Compound; Symmetry; Theory; D_calc [g/cm3]; Mean nearest-neighbour distance [Å]; Unit-cell edge length a [Å]; b lattice parameter [Å]; c [Å]; Fe-site bond length averaged over the 4 nearest neighbours [Å]
iron carbide Fe3C2; Cmcm, No. 63; DFT-PBEsol; 7.686; 1.908; 2.770; 8.943; 6.682; 1.974